a-HfO2-coated MoS2 monolayer, Cl on S's site with added H (charge 0; spin moment 2 μB; 0.5 Å into the monolayer MoS2 from the interface; nearest its centre are Cl at 1.3 Å, H at 1.3 Å and O at 1.9 Å) in a stack
functional: PBEsol on HSE06+D3(BJ) geometries
remark: atoms' shifts narrowly missed their lab check; one small model of the interface
defect-induced initial-state Mo 3d core-level shift for one atom 3.3 Å from the defect center: -0.59 eV
defect-induced initial-state S 2p core-level shift for one atom 3.3 Å from the defect center: -0.13 eV
defect-induced initial-state S 2p core-level shift for one atom 3.8 Å from the defect center: -0.28 eV
defect-induced initial-state Hf 4f core-level shift for one atom 4.0 Å from the defect center: 0.39 eV
defect-induced initial-state Mo 3d core-level shift for one atom 4.0 Å from the defect center: -0.58 eV
defect-induced initial-state O 1s core-level shift for one atom 4.1 Å from the defect center: 0.15 eV